First-principles data

monoclinic ZrO2, defect pair of Ti on the Zr site and F on the O site, charge 0, spin 1/2, on the O site with 3 Zr at a mean 2.09 Å, about C1 symmetry, nucleus: F with 1 Ti at 2.14 Å and 2 Zr at 2.18 to 2.28 Å, part of the defect, 2.14 Å from the atom with the most spin by HSE06 (remark: in a test radical the isotropic part was over 25% off the all-electron value) => isotropic ¹⁹F hyperfine coupling a -8.01 MHz, axial ¹⁹F hyperfine coupling b (A∥ = a + 2b) 10.7 MHz